## amorphous InGaZnO_x (In/Ga/Zn molar ratio 1/3/2), O atom (bonded to 1 In, 1 Ga and 1 Zn; 3.20 Å from the defect) at an O vacancy holding one H (charge -1; as H on metal; the missing O was bonded to 2 Ga and 1 Zn; nearest metals Ga at 1.5 Å, Ga at 1.6 Å, Zn at 2.0 Å, Ga at 3.5 Å and Zn at 3.5 Å)
HSE06 on r²SCAN geometries results
remark: such values missed their lab check; a learned potential made the glass; metals trap two of the electrons, and in HSE06 such forms are almost never as stable as charge +1
nuclear quadrupole coupling constant C_Q of ¹⁷O: 5.69 MHz

## sinoite (Si2N2O), O(N), total magnetization (μB): 0 for q = -1, 1 for q = -2, metastable minimum for q = -1
DFT (r2SCAN) results
remark: one charge is never the lowest (negative U); such values missed their lab check
E_rel (q = -1, from the q = -2 geometry): 1.75 eV
dimensionless Huang–Rhys coupling constant S for the defect relaxing in charge state -1 from its charge -2 geometry: 53
effective harmonic phonon energy of the q = -1 potential energy curve in the -1/-2 configuration coordinate diagram: 29 meV
effective harmonic phonon energy of the q = -2 potential energy curve in the -1/-2 configuration coordinate diagram: 32 meV
FWHM at 0 K of the luminescence from hole capture by a centre of charge -2: 0.52 eV

## silver at the Σ11 [1-10](332) symmetrical tilt grain boundary in body-centered cubic molybdenum, boundary loaded with 1.07 solute atoms per nm²
DFT (PBEsol) results
remark: the same calculation in r2SCAN missed its lab check
solute segregation energy from its most stable site in bulk Mo to the most favourable segregation site (negative for exothermic segregation): -0.91 eV

## rock-salt CaO with 2 Mg for Ca in 16 formula units, one quasi-random cell, stress-free, space group Fmmm, pseudocubic axes a ≤ b ≤ c
DFT (LDA) results
remark: not checked against measurements
lattice parameter a: 4.649 Å
b lattice parameter: 4.650 Å
lattice parameter c: 4.650 Å
V/Z: 25.13 Å^3
largest deviation of α, β or γ from 90°: 0.1 deg

## F at the Ir(111)/TaN(0001) coincidence interface with N-terminated WC-type TaN, A = 1.02 nm² per solute, coincidence lattice of 16:13 surface meshes, azimuthal rotation 13.9°, TaN strained by 2.7% and 2.7%
DFT (r2SCAN) results
remark: not checked against measurements; an idealized interface, with no sites tried inside the TaN; the fracture surfaces are metastable; the host has moments that may be an artifact
free-surface segregation energy in iridium, solute on the Ir fracture surface, referenced to a bulk substitutional site (negative if bound): -4.42 eV

## elementary step N(CH3)3* → CH3N(CH2)CH3* + H* on D0₂₃-type ZrAl3(110) with Al termination
harmonic transition-state theory on rev-vdW-DF2 results
remark: this method missed its lab check on barriers
log10 of the forward rate coefficient in s⁻¹ at 200 °C: -1.1
log10 of the forward rate coefficient in s⁻¹ at 300 °C: 1.3
log10 of the forward rate coefficient in s⁻¹ at 400 °C: 3.0
log10 k_b (s⁻¹ per site, unit coverages) at 300 °C: -0.9
log10 of the reactive sticking coefficient at 300 °C: -6.0

## aqueous conversion of [Bi(C2O4)2(H2O)3]⁻ (distorted pentagonal bipyramidal, singlet, ligand bound by 4 carboxyl O) to [Bi(C2O4)2(H2O)]⁻ (square pyramidal, singlet, ligand bound by 4 carboxyl O), balanced by liquid water; ligand, in any protonation state: oxalate
PBE0-D3(BJ)/SMD//B3LYP-D4 with no outer waters results
remark: not checked against measurements
standard Gibbs free energy change at 25 °C: -13.6 kJ mol⁻¹

## Si4O5N2 on (001)-oriented Si, O atom (bonded to 2 Si at 1.66 Å with an angle of 175°; 1.5 Å from the defect's centre; 2.6 Å into the amorphous Si4O5N2 from the interface) at an O vacancy with added F (charge -1; 2.1 Å into the amorphous Si4O5N2 from the interface) in a stack
PBEsol ΔSCF on HSE06 geometries results
remark: atoms' shifts narrowly missed their lab check; one small model of the interface
O 1s binding energy shift relative to the average inside the defect-free amorphous Si4O5N2: -0.26 eV
ΔE_init(O 1s) relative to the mean binding energy inside defect-free a-Si4O5N2: 0.27 eV
core-hole relaxation contribution to the O 1s chemical shift vs. the defect-free a-Si4O5N2 interior average: -0.53 eV

## the reaction Al(N(CH3)2)(acac)* → Al(N(CH3)2)* + acac* on Al/Cu-terminated θ-CuAl2(101), acac: acetylacetonate
harmonic transition-state theory on rev-vdW-DF2 results
remark: this method missed its lab check on barriers; DFT didn't follow the whole path
log10 of the forward rate coefficient in s⁻¹ at 200 °C: -1.3
log10 of the forward rate coefficient in s⁻¹ at 300 °C: 1.3
log10 of the forward rate coefficient in s⁻¹ at 400 °C: 3.1
log10 k_b (s⁻¹ per site, unit coverages) at 300 °C: 6.1

## (benzene)(1,3-cyclohexadiene)ruthenium adsorbed on bare Cu2O(111), undissociated, 0.81 molecules/nm²
HSE06-D3//r²SCAN+rVV10 results
remark: not checked against measurements; partly dissociated, with a bond stretched by over 18%; the surface is metastable, as it has a lower form
ΔE_ads (negative means binding): -2.04 eV

## α-Al2O3, Pt(i), in the energetically most favorable arrangement on its migration route
DFT (r2SCAN) results
remark: a rival form or path lies close; not checked against measurements
relaxation volume at charge +2, Fermi level at the top of the valence band: 23.2 Å^3
Ω_rel for q = +2 with E_F at the conduction-band minimum: 39.1 Å^3

## Re (P63/mmc), free-standing 0.45 nm diameter [2-1-10] nanowire, 3 atoms per repeat, 300 K, current along the wire
PBEsol + non-self-consistent spin-orbit coupling on rescaled r²SCAN geometries results
remark: not checked against measurements; functionals differ widely on its moments
ballistic conductance G with a rigid -0.2 eV shift of the Fermi level: 3.70 G₀
ballistic conductance G with a rigid -0.1 eV shift of the Fermi level: 4.22 G₀
ballistic conductance G with a rigid +0.1 eV shift of the Fermi level: 3.46 G₀
ballistic conductance G with a rigid +0.2 eV shift of the Fermi level: 2.92 G₀

## initially bare Al(110), then modified (added Cl: 1.1 per nm²), recoil ejection of Cl from the surface, kick along the outward normal to the Cl atom, which has 1 Cl-Al bond to the surface and is outermost, 0.90 nm² cell at 0 K
DFT (r2SCAN) results
interatomic distance in the Cl–Al bond to the surface before momentum transfer: 2.15 Å
QTAIM charge of the kicked Cl atom prior to the kick: -0.83 e
average QTAIM charge of the Al atoms directly bonded to it before the impulse: 0.72 e

## the aqueous oxidation of the Si-Si bond of SiF-Si at a corner of a ten-atom cage cut from silicon and capped with H, as on a (111) face (a cluster model of silicon) by H2O2 with HF, 3 further explicit waters, etchant at 1 mol/L, its parts already together, multistep oxidation
LC-ωPBE-D3(BJ)/SMD//B3LYP-D4 results
remark: this method missed its lab check; a structure keeps a stray imaginary mode
ΔG of the adduct intermediate with respect to the separate reactants at 25 °C: 80.8 kJ mol⁻¹

## SiH3(NMe2) adsorbed on bare IrO2(110), coverage 0.83 per nm², reacted: split into SiC2H7N (on Ir and O), H (on O) and H (on Ir), 2 Si-H bonds opened
vdW-DF2 results
remark: the same calculation in r2SCAN+rVV10 missed its lab check; the thin slab distorts; other products may be lower
reactive adsorption energy relative to the gas-phase molecule (negative = exothermic): -5.04 eV

## OH⁻-mediated scission of the Si–As bond in SiF3–AsH2 in water (Si:As cluster model), associative pathway, 3 additional explicit waters, etchant concentration 1 mol/L
PBE0-D3(BJ)/SMD//B3LYP-D4 results
remark: this method missed its lab check; in ωB97M-V/SMD it lies below a neighboring minimum, so is no barrier from that side
G(TS3, H transfer) − G(isolated reactants) at 25 °C: -29.5 kJ mol⁻¹
Gibbs free energy of the fourth transition state (H transfer) relative to the separated reactants at 25 °C: -24.6 kJ mol⁻¹

## the aqueous cleavage of the Ge-Ge bond of Ge(GeH3)2(OH)-GeH3 (a cluster model of germanium) by acid hydrolysis with H3O⁺, 3 further explicit waters, etchant at 1 mol/L, direct path with no adduct
ωB97M-V/SMD//B3LYP-D4 results
remark: this method missed its lab check; probably too high, as the hydronium must stay beside the bond; ωB97M-V's barriers for Ge and SiGe are far above those from measured etch rates
gas-phase electronic term ΔE‡_gas of the Gibbs energy of activation at 25 °C: 149.1 kJ mol⁻¹
ΔΔG‡_solv (continuum model, 25 °C): -43.7 kJ mol⁻¹
ZPE contribution to ΔG‡ at 25 °C: 0.6 kJ mol⁻¹
thermal enthalpy contribution to the Gibbs free energy of activation at 25 °C: -2.7 kJ mol⁻¹
entropy term (-TΔS) of the free energy barrier at 25 °C: 60.3 kJ mol⁻¹

## Ni2Si (Pnma), Ar migration by the interstitial mechanism, at rest Ar takes a site of Si and pushes that atom out
RPBE on rescaled r²SCAN geometries results
remark: not checked against measurements; the whole cell distorts with the interstitial, so it may depend much on the cell's size; the small cell strains the interstitial, raising its energy; the small cell strains the saddle, raising its energy; one hop wasn't confirmed by a DFT saddle, so a barrier may be higher; a lower path may have been missed; reaching this path from the most stable site may cost more
activation energy for migration along [010] neglecting zero-point energy: 0.74 eV
migration energy E_m along [010] including r2SCAN ZPE: 0.74 eV

## near-interface oxygen vacancy in the Al2O3/As-terminated GaAs(001) stack, 2.5 Å into the amorphous Al2O3 from interface 1, the upper As-terminated (001) face of GaAs against Al2O3, total charge +1, reaction: H in the O vacancy → the vacancy + H on a nearby anion
r²SCAN + harmonic transition-state theory results
remark: one path at one site in one model; only H's modes are counted; no tunnelling; not checked against measurements
forward H/D kinetic isotope effect at 125 °C: 1.7
forward H/D kinetic isotope effect at 400 °C: 1.5

## h-BN (P63/mmc), B on N's site next to interstitial H, at the measured lattice, charge 0, Cs symmetry, local vibrational mode: the only one, mainly a stretch of B-H
DFT (r2SCAN) results
fractional contribution of the defect's hydrogen atom to the kinetic energy of the mode: 0.92
fractional contribution of the defect's boron atom to the kinetic energy of the mode: 0.08
vibration angle of the defect's H atom with respect to the c-axis: 45 deg

## cubic GaAs, V(Ga)–As(Ga) center, μ_tot(q = -1) = 0 μB, μ_tot(q = -2) = 1 μB
HISS + one-dimensional multiphonon theory with HSE06 coupling results
remark: such values missed their lab check badly, and real capture can be far faster
electron capture cross section by direct multiphonon emission at room temperature for the defect in charge state -1: 6.2e-15 cm²

## amorphous gallium-zinc oxide (5:1 Ga:Zn), O atom (bonded to 3 Ga; 3.10 Å from the defect) at an O vacancy (charge +2; the missing O was bonded to 4 Ga; nearest metals Ga at 2.0 Å, Ga at 2.1 Å, Ga at 2.3 Å, Ga at 2.4 Å and Ga at 3.6 Å)
HSE06 on r²SCAN geometries results
remark: such values missed their lab check; a learned potential made the glass
nuclear quadrupole coupling constant C_Q of ¹⁷O: 5.21 MHz

## amorphous InGaZnO_x (In/Ga/Zn molar ratio 3/1/1), O atom (bonded to 3 In and 1 Zn; 2.95 Å from the defect) at an O vacancy (charge +2; the missing O was bonded to 2 In and 1 Ga; nearest metals Ga at 1.7 Å, In at 2.1 Å, In at 2.3 Å, In at 3.2 Å and Ga at 3.3 Å)
LAK on r²SCAN geometries results
remark: such values missed their lab check; a learned potential made the glass
nuclear quadrupole coupling constant C_Q of ¹⁷O: 1.09 MHz

## a-HfO2 functionalized with OH at 6.7 groups/nm², Cl atom (in Cl3Ge; bonded to Ge; one of 3 alike) of reacted GeCl4 (split into Cl3Ge (on O) and Cl (on Hf)), adsorbed at an areal density of 0.84/nm²
r²SCAN+rVV10 results
remark: one small patch, and a learned potential made the glass; other products may be lower
d(Cl–Ge): 2.11 Å
vertical offset Δz from the highest non-H atom of the pre-adsorption surface: 3.2 Å